First-principles data

Q: What does PBEsol ΔSCF on r2SCAN+rVV10 geometries give for a surface Rh atom (bonded to 9 Rh, and to 2 C of the adsorbate; 0.2 Å above the adsorbate-free surface's top heavy atom; one of 2 alike) beside intact adsorbed MgCp2 on bare Rh(111) (coverage 1.01 per nm²) (remark: its lab check passed, but had no case like this; partly dissociated, with a bond stretched by over 18%; at best metastable, as a reacted form is lower)?
A: The core-level Rh 3d5/2 binding energy (from the Fermi level, calibrated to one measured line) is 306.95 eV and the core-level Rh 3d5/2 binding-energy shift (relative to the substrate's own line) is -0.27 eV.